Computed values

r2SCAN+U predicts that Ti$_3$YBa$_2$O$_8$ (space group P4/mmm) has a Ba 5d partial density of states at the Fermi level per eV per Ba atom of 0.020, an Y 4d partial density of states at the Fermi level per eV per Y atom of 0.11, a Ti 3d partial density of states at the Fermi level per eV per Ti atom of 0.76 and an O 2p partial density of states at the Fermi level per eV per O atom of 0.051.